When Pd₄Hg₅Sb(021) surface in Cmmm, no. 65 is calculated with r²SCAN, the WF is 4.52 eV.

When Zr₅AgIn₂(111) surface in I4/mcm, no. 140 is calculated with r²SCAN, the WF is 3.84 eV.

When CaYNiGa₃(001) surface in I4̄m2, no. 119 (no spin) is calculated with r²SCAN, the WF is 2.51 eV.

When Fe₃GaGe₂(101̄0) surface in P6/mmm, no. 191 is calculated with r²SCAN, the WF is 4.53 eV.

Measurements on Ti2O3 (R-3c) find a work function of 3.9 eV (single crystal, (10-12) face, UHV cleaved). When Ti₂O₃(001) surface in Immm, no. 71 is calculated with r²SCAN, the WF is 3.00 eV.

When orthorhombic CaNbO₃(120) surface is calculated with r²SCAN, the WF is 2.51 eV.

We ran r²SCAN on the (112) surface of TaPt5Si in P4/mmm and found that its WF is 5.24 eV.

We ran r²SCAN on Nd₂Re₃B₆(111̄) surface in C2/c, no. 15 and found that its WF is 3.37 eV.

When the (11-20) surface of Mg2Ni3Pt in R-3m is calculated with r²SCAN, the WF is 4.20 eV.

When OsIr₂(0001) surface in P3₁12, no. 151 is calculated with r²SCAN+rVV10, the WF is 5.56 eV.

We ran RPBE on epsilon-Ag₃Sn(021) surface and found that its WF is 4.15 eV.

We ran r²SCAN on Mn₄RuSiB₂(102) surface in I4/mcm, no. 140 and found that its WF is 4.31 eV.

When LiTa₃Os₄(0001) surface in R3̄m, no. 166 is calculated with r²SCAN, the WF is 4.00 eV.

When LaNi₂Ru₃(213̄1) surface in P6/mmm, no. 191 is calculated with r²SCAN, the WF is 3.96 eV.

We ran r²SCAN on Zr₅Pt₂In₄(410) surface in Pnma, no. 62 and found that its WF is 4.04 eV.

When the (11-21) surface of Zr6O2N in P-31m is calculated with r²SCAN, the WF is 3.52 eV.

When the (0001) surface of LuZn3As3 in P-3m1 is calculated with r²SCAN, the WF is 4.68 eV.

We ran vdW-DF-cx on the (10-1) surface of TiTe3 in P21/m and found that its WF is 4.79 eV.

When Sr₃Ca₂Pb₃(101̄1) surface in P6₃/mcm, no. 193 is calculated with r²SCAN, the WF is 2.61 eV.

When the (11-20) surface of Ni2Ga2Si in P3m1 (no spin) is calculated with r²SCAN, the WF is 4.80 eV.

We ran r²SCAN+rVV10 on the (102) surface of TaS3 in P21/m and found that its WF is 5.58 eV.

We ran r²SCAN on Zr₂AgH₃(0001) surface in P3̄m1, no. 164 and found that its WF is 3.63 eV.

We ran r²SCAN on PdPtIn₂(131) surface in Cmcm, no. 63 and found that its WF is 4.51 eV.

We ran r²SCAN+rVV10 on the (2-1-13) surface of PtTe8 in R-3 and found that its WF is 5.05 eV.

When CaHf₂N₃(011̄2) surface in P3̄m1, no. 164 is calculated with r²SCAN, the WF is 1.74 eV.

When Zr₃As(021) surface in Cmcm, no. 63 is calculated with r²SCAN, the WF is 3.67 eV.

We ran r²SCAN on Ba₃Sr₄Ge₁₃(001) surface in P2₁/m, no. 11 and found that its WF is 1.57 eV.

When MgCu₂Si₂(213) surface in I4/mmm, no. 139 is calculated with r²SCAN, the WF is 4.39 eV.

We ran r²SCAN+rVV10 on the (101) surface of Th2GeSe in I41/amd and found that its WF is 2.74 eV.

We ran r²SCAN+rVV10 on the (0001) surface of Cs2Ag in P-3m1 and found that its WF is 1.99 eV.

Experiment gives Y5Si3 (P63/mcm) a work function of 3.5 eV. We ran r²SCAN on Mn5Si3-type Y₅Si₃(112̄2) surface and found that its WF is 3.21 eV.

We ran r²SCAN on AgCu₃O₄(100) surface in Cmmm, no. 65 and found that its WF is 5.04 eV.